Calculated properties

bare TiN(100), reaction [C6H6N]* + ZrCp(NMe2)3 → NMe2* + [C6H6N]Zr(C5H5)(NMe2)2 (ZrCp(NMe2)3 = (cyclopentadienyl)tris(dimethylamido)zirconium) at a full inhibitor layer of aniline (bound by aniline → C6H6N* + ½ H2; 4.5 per nm²), 1.78 nm² cell, gas at 10 Pa / transition-state theory on r2SCAN+rVV10 (remark: not checked against measurements; from a constrained structure, not a true saddle; its electronic state is in doubt; the final products' energy is unknown; with estimated vibrations) / log10(r_net / s⁻¹) per site at 150 °C, competing reactions neglected -65.5 / log10(r_net / s⁻¹) per site at 250 °C, competing reactions neglected -54.3 / log10(r_net / s⁻¹) per site at 350 °C, competing reactions neglected -46.7
amorphous SiO₂ surface with an OH density of 4.1 nm⁻², reaction O-H* + Co(iPr-amd)2 → O-Co(iPr-amd)* + HiPr-amd (Co(iPr-amd)2 = bis(N,N'-diisopropylacetamidinato)cobalt), 1.45 nm² cell, gas at 10 Pa / transition-state theory on ωB97M-V//r2SCAN+rVV10 (remark: r2SCAN+rVV10 missed its lab check on sticking probabilities; from a constrained structure, not a true saddle; its electronic state is in doubt; one patch of a glass that a learned potential made; the slab has a lower form; with estimated vibrations) / log10(r_net / s⁻¹) per site at 150 °C, competing reactions neglected -0.6 / log10(r_net / s⁻¹) per site at 250 °C, competing reactions neglected 0.3 / log10(r_net / s⁻¹) per site at 350 °C, competing reactions neglected -0.6 / log10(r_net / s⁻¹) per site at 450 °C, competing reactions neglected -1.6
pristine Ru(0001), reaction HfCp(NMe2)3 → Hf(C5H5)(NMe2)2* + NMe2* (HfCp(NMe2)3 = (cyclopentadienyl)tris(dimethylamido)hafnium) at a full inhibitor layer of octylphosphonic acid (bound by OctPO3H2 → PC8H18O3* + ½ H2; 5.7 per nm²), 1.57 nm² cell, gas at 10 Pa / transition-state theory on r2SCAN+rVV10 (remark: not checked against measurements; a surface atom is drawn up, over an unknown barrier; from a constrained structure, not a true saddle; the final products' energy is unknown; with estimated vibrations) / log10(r_net / s⁻¹) per site at 150 °C, competing reactions neglected -125.5 / log10(r_net / s⁻¹) per site at 250 °C, competing reactions neglected -102.9 / log10(r_net / s⁻¹) per site at 350 °C, competing reactions neglected -87.4
Si(100)-(2×1), with one OH and one H on each dimer, and every OH on the same side of the row, reaction O-H* + Ru(dmbd)(CO)3 → O-Ru(CO)3(dmbd·H)* (Ru(dmbd)(CO)3 = tricarbonyl(2,3-dimethylbutadiene)ruthenium), 1.18 nm² cell, gas at 10 Pa / transition-state theory on rev-vdW-DF2//r2SCAN+rVV10 (remark: this method missed its lab check on sticking probabilities; the product can fall back, so it assumes a further step that takes 1 s; the saddle may be that of another motion) / log10(r_net / s⁻¹) per site at 150 °C, competing reactions neglected -12.9 / log10(r_net / s⁻¹) per site at 250 °C, competing reactions neglected -13.4 / log10(r_net / s⁻¹) per site at 350 °C, competing reactions neglected -13.7 / log10(r_net / s⁻¹) per site at 450 °C, competing reactions neglected -13.9